HfO₂(001) (monoclinic, hydroxylated, bridging OH at 7.6 nm⁻²), surface Hf atom (bonded to 6 O, and to O of the adsorbate; 1.1 Å below the adsorbate-free surface's top heavy atom) beside reacted HCOOH (split into CHO2 (on Hf) and H (on O)), coverage 0.95 per nm² by PBEsol ΔSCF on r2SCAN+rVV10 geometries (remark: its lab check passed, but had no case like this; its calibration, in a metal, may not carry over; other products may be lower; less sure for a transition metal in a compound) => core-level Hf 4f7/2 binding energy (from the vacuum level of the adsorbate-free surface, calibrated to one measured line) 21.40 eV